Compound	Symmetry	System	Method	Remark	Electron effective mass m* [mₑ]
PbHgTe2	R3m	-	SCAN	-	0.28
LaYSc2O6	Pmn21	-	DFT (LDA)	-	1.89
Cs2Na2SiO4	P-1	-	DFT-PBE	-	0.42
ordered Mg0.5Cd0.5ZnSnO4	C2/m	-	DFT-PBEsol	-	0.19
ordered Zn0.5Cd0.5Ga2O4	F-43m	-	DFT-PBEsol	-	0.21
Cd3F2Cl4	I4/mmm	-	optB88-vdW	-	0.33
Sn2GeSe6	P-31m	2D sheet, 2-layer slab	DFT-PBE	-	0.29
ordered SrHf0.5Zr0.5SO2	I4/m	-	DFT-PBE	-	0.58
In2SeS	P63mc	sheet, 1 layer	rVV10	-	0.20
Cd3Mg2ZnTe6	P31m	-	DFT (LDA)	-	0.09
InGaN2	C2/m	-	r2SCAN+D3(BJ)	doubtful	0.26
ordered Mg0.25Zn0.75O	Pm	-	WC	-	0.21
ordered BiOI0.5Br0.5	Pmn21	-	DFT-r2SCAN	-	0.58
CsRbKScH6	F-43m	-	revTPSS	-	0.83
ordered Sc0.5In0.5N	R-3m	-	DFT-PBE	-	0.42
BN	P-6m2	2D sheet, 3-layer slab	DFT (LDA)	-	0.51